Computed values

vdW-DF2 run on SiH2I2 adsorbed on bare Pd(111), coverage 0.95 per nm², reacted: split into SiH (on Pd), H (on Pd) and 2 × I (on Pd), 1 Si-H and 2 I-Si bonds opened finished: minimum Si-Pd distance between adsorbate Si and surface Pd = 2.29 Å